{"compound": "Sc₃AlO₆", "space_group": "C2/m", "system": "neutral missing O atom (3-fold site), 40-atom cell, from the pure elements", "method": "MACE-MPA-0 (machine-learned potential)", "formation enthalpy [eV]": 4.47}
{"compound": "Cs₅F₄Cl", "space_group": "C2/m", "method": "r2SCAN0", "calculated widest gap in the density of states around EF [eV]": 7.763, "calculated energy gap between occupied and unoccupied states [eV]": 7.763}
{"compound": "ordered Cd₀.₂Hg₀.₄Zn₀.₄Te", "space_group": "R3m", "method": "GGA-PBEsol", "B0 [GPa]": 44}
{"compound": "Pt₃CuNiAl₃", "space_group": "I4mm", "method": "vdW-DF-C09", "remark": "doubtful: it includes the strain energy of another functional's geometry", "mixing enthalpy with respect to P4mm Pt₃Cu₂Al₃ and P4mm Pt₃Ni₂Al₃ [meV atom⁻¹]": 1.856}